First-principles data

crystal; system; functional; remark; energy relative to AbBcA BaCcB stacking [meV per unit cell]; interlayer spacing between the facing atomic planes [Å]
a bilayer of α-In2Se3 (fourfold side up) on α-In2Se3 (fourfold side down) in AbBcA AcBbA stacking; at -1% biaxial strain, sites lettered from the bottom, anions in capitals; optB86b-vdW; "not checked against measurements; a layer's own planes slip at some shifts, so it may keep its form only by symmetry; sensitive to the choice of valence shells"; 105.82; 3.772